| formula | case | theory | remark | result |
|---|---|---|---|---|
| hydroxylated monoclinic ZrO2(-111), with 4.5 bridging OH per nm² | surface Zr atom (bonded to 8 O; 1.6 Å below the adsorbate-free surface's top heavy atom) beside reacted acetylacetone (enol) (split into C5H7O2 (on Zr) and H (on O)), coverage 0.75 per nm² | r²SCAN ΔSCF on r²SCAN+rVV10 geometries | its lab check passed, but had no case like this; other products may be lower; less sure for a transition metal in a compound | Zr 3d5/2 binding energy shift relative to the substrate peak 0.33 eV; initial-state part of BE(Zr 3d5/2) − BE(substrate Zr 3d5/2) 0.30 eV; Zr 3d5/2 core-level shift from the substrate line (final-state part only) 0.03 eV |
| β-Si3N4(0001) surface with 6.0 NH2 and 6.0 NH groups per nm² | Zr atom (in C9H17N2Zr; bonded to 2 N and 5 C, and to N of the surface) of the adsorbed product of the step N-H* + ZrCp(NMe2)3 → N-Zr(C5H5)(NMe2)2* + HNMe2, θ = 0.67 nm⁻² | r²SCAN ΔSCF on r²SCAN+rVV10 geometries | not checked against measurements; the product may have lower forms; less sure for a transition metal in a compound | core-level Zr 3d5/2 binding-energy shift (relative to Zr bonded to 3 N and 5 C in gaseous ZrCp(NMe2)3) -0.80 eV; initial-state part of the Zr 3d5/2 shift (relative to Zr bonded to 3 N and 5 C in gaseous ZrCp(NMe2)3) -0.03 eV; final-state (screening) part of the Zr 3d5/2 shift (relative to Zr bonded to 3 N and 5 C in gaseous ZrCp(NMe2)3) -0.77 eV |
| (2×1)-reconstructed Si(100) surface with each dimer atom capped by one H | Zr atom (in Cl3Zr; bonded to 3 Cl, and to Si of the surface) of the adsorbed product of the step Si-H* + ZrCl4 → Si-ZrCl3* + HCl, θ = 0.85 nm⁻² | HSE06 ΔSCF on r²SCAN+rVV10 geometries | not checked against measurements; the product may have lower forms; less sure, as electrons probably drifted into a level that the hole pulls down; less sure for a transition metal in a compound | Zr 3d5/2 BE shift from Zr with 4 bonded Cl neighbors in ZrCl4 vapor -3.03 eV |
| bare alpha-Al2O3 (0001) | Zr atom (bonded to 4 Cl, and to 3 O of the surface) of intact adsorbed ZrCl4, θ = 0.73 nm⁻² | r²SCAN ΔSCF on r²SCAN+rVV10 geometries | not checked against measurements; less sure, as electrons probably drifted into a level that the hole pulls down; less sure for a transition metal in a compound | Zr 3d5/2 BE shift from Zr with 4 bonded Cl neighbors in ZrCl4 vapor -1.36 eV; final-state relaxation contribution to the Zr 3d5/2 chemical shift from zirconium bonded to 4 chlorine atoms in the free ZrCl4 molecule -1.16 eV |